GGA-PBEsol run on GeSi2 (I-4m2), -3% biaxial strain in the (001) plane finished: strain-induced change in total energy = 19.77 meV/atom, mean in-plane stress σ∥ (positive = tensile) = -5.214 GPa